Computed values

isolated Rh adatom at a close-packed step edge of V(110) by transition-state theory on RPBE with PBEsol's prefactor (remark: the same calculation in r2SCAN+rVV10 missed its lab check on barriers; the adatom is metastable, as it's lower once it enters or rearranges the surface; the prefactor is assumed, and may be tenfold off) -> interlayer mass-transport rate per path, exchange mechanism, downward, at 25 °C 38000 s⁻¹, interlayer mass-transport rate per path, exchange mechanism, downward, at 100 °C 1.3e+06 s⁻¹, interlayer mass-transport rate per path, exchange mechanism, downward, at 250 °C 7.4e+07 s⁻¹, interlayer mass-transport rate per path, exchange mechanism, downward, at 400 °C 7e+08 s⁻¹